Calculated properties

| crystal | space group | method | result |
|---|---|---|---|
| hexagonal Li-Pd-Pb compound LiPdPb | P6_3/mmc | r²SCAN | ε_2 at 0.5 eV excluding the intraband (Drude) term 59; ε_2 at 0.75 eV excluding the intraband (Drude) term 39; ε_2 at 1 eV excluding the intraband (Drude) term 24; ε_2 at 1.25 eV excluding the intraband (Drude) term 25; ε_2 at 1.5 eV excluding the intraband (Drude) term 20; ε_2 at 2 eV excluding the intraband (Drude) term 7.6 |
| monoclinic La-Mg-Ag compound La2Mg3Ag2 | C2/m | r²SCAN | unscreened Drude plasma energy 3.68 eV; minimum unscreened plasma energy over polarizations 3.01 eV; energy of the lowest plasmon mode 10.67 eV; −ε_1/ε_2 at 633 nm 0.67; solar absorptance of an opaque sample 33 %; T_lum (film thickness 10 nm) 32 % |
| tetragonal C8H9BCuF6N4 | P4/nbm | r2SCAN+rVV10 | atomic volume 10.4 Å^3/atom |
| monoclinic Cs2CrRhS4 (cesium chromium rhodium sulfide) | C2/c | r2SCAN+rVV10 | spacing between the uppermost valence band and the next one of like spin 0.00 eV |
| monoclinic AgNbTe2 (silver niobium telluride) | Cm | r2SCAN+rVV10 | E_form -0.32 eV atom⁻¹ |
| cubic Rb2CaGeI6 | Fm-3m | r2SCAN with spin–orbit coupling | r2SCAN gap with SOC 2.80 eV |
| TlMnO3 | C2/c | r2SCAN+U | critical temperature for antiferromagnetic order 162 K; magnetic transition temperature from mean-field theory (MFT) 254 K; θ_CW 218 K; bandwidth of spin-wave excitations 63 meV; largest spin-wave velocity 3.9 km/s; lowest magnon velocity 1.3 km/s |
| RaRuTeO6 | P312 | r²SCAN | average Ra Bader charge 1.75 e; average Ru Bader charge 1.89 e; average Te Bader charge 3.30 e; average O Bader charge -1.16 e |
| monoclinic Zn3(PO4)2 | P2_1/c | r2SCAN shifted to the HSE06 gap | absorption threshold for vertical transitions at α = 1 μm⁻¹ 6.31 eV; calculated energy difference ΔE (absorption onset minus band gap) 1.17 eV; absorption threshold for vertical transitions at α = 10 μm⁻¹ 7.27 eV; linear absorption coefficient (direct transitions, 589 nm) 0.00 per μm; ideal solar conversion efficiency of a 0.5 micron thick PV cell without phonon-assisted absorption 0.0 % |
| orthorhombic ScFeCo2Sb2 (scandium iron cobalt antimonide) | Pmn2_1 | r²SCAN | atomic volume 17.3 Å^3/atom |
| tetragonal Mn-Ir-Zn compound MnIrZn2 | I4/mmm | r²SCAN | shortest Ir–Zn bond length 2.69 Å; shortest Mn–Zn bond length 2.69 Å |
| triclinic NiBrCl2 | P-1 | r2SCAN+U+rVV10 | atomic volume 24.2 Å^3/atom |
| SrPtZn2 | R-3m | r²SCAN | V_zz(Sr) -4.20 ×10²¹ V/m²; Sr-site field-gradient asymmetry parameter 0.00; magnitude of e²qQ/h at the Sr site 31.0 MHz; highest-frequency Sr NQR line 5.17 MHz; V_zz(Zn) 10.0 ×10²¹ V/m²; Zn-site field-gradient asymmetry parameter 0.00 |
| orthorhombic Ag2HgGeTe2S2 | Fmm2 | r2SCAN+rVV10 | Ag 4d orbital occupancy per atom 9.8; DOS-weighted average of E − E_F over occupied Ag 4d states -4.02 eV; Hg 5d orbital occupancy per atom 10; DOS-weighted average of E − E_F over occupied Hg 5d states -7.31 eV; Ge 4s orbital occupancy per atom 1.3; DOS-weighted average of E − E_F over occupied Ge 4s states -10.44 eV |
| orthorhombic NbGaGe (niobium gallium germanide) | Cmcm | r²SCAN | average Nb Bader charge 0.88 e; average Ga Bader charge -0.22 e; average Ge Bader charge -0.66 e |
| orthorhombic Ni5GeP2 | Immm | r²SCAN | PDOS(E_F) of nickel 3d orbitals per eV per atom of Ni 0.62; PDOS(E_F) of germanium 4s orbitals per eV per atom of Ge 0.054; PDOS(E_F) of germanium 4p orbitals per eV per atom of Ge 0.47; PDOS(E_F) of phosphorus 3p orbitals per eV per atom of P 0.35 |
| tetragonal K4LaPu3O12 (potassium lanthanum plutonium oxide) | I4/mmm | r²SCAN | magnetization 0.18 T |
| Ti2NbIn | Cmcm | r²SCAN | atomic volume 18.1 Å^3/atom |
| triclinic C12H13N3O4S | P-1 | r2SCAN+rVV10 | density-of-states mass of conduction electrons 6.9 m₀; effective conduction band density of states (300 K) 4.5e+20 per cm³; energy separation between the two lowest conduction bands 0.20 eV; effective mass of holes 17 m₀; density-of-states mass m_d* for holes 9.2 m₀; hole effective density of states (Nv) at 300 K 7e+20 per cm³ |
| VNi2Rh6 | C2/m | r²SCAN | E_form -0.14 eV atom⁻¹ |
| cubic Rb2AgCmBr6 | Fm-3m | r2SCAN+rVV10 shifted to the HSE06 gap | absorption threshold for vertical transitions at α = 10 μm⁻¹ 5.89 eV; linear absorption coefficient (direct transitions, 589 nm) 0.00 per μm; ideal solar conversion efficiency of a 0.5 micron thick PV cell without phonon-assisted absorption 0.0 % |
| monoclinic AgGeSeS2 | C2/m | r2SCAN+rVV10 | magnetic moment 0.09 Bohr magnetons per atom |
| hexagonal NbS2 (niobium sulfide) | P6_3mc | r2SCAN+rVV10 | resistivity–mean free path product along the worst axis 105 ×10⁻¹⁶ Ω m²; current spin polarisation P 39 % |
| Sr2P7Br | P213 | r²SCAN | average Sr Bader charge 1.55 e; average P Bader charge -0.33 e; average Br Bader charge -0.79 e |